1. fcc elemental iron (Fm3̄m): PET-OMat-S (machine-learned potential) (remark: not the ground state) longitudinal speed of sound in a polycrystal 5.154 km/s, transverse speed of sound in a polycrystal 3.328 km/s, elastic Debye temperature 499.2 K; vs measured: Fe (Im-3m): longitudinal speed of sound 5.85 km/s (polycrystal, 293 K), transverse speed of sound 3.23 km/s (polycrystal, 293 K), Debye temperature 453 K (calorimetric, fitted to heat capacity curve)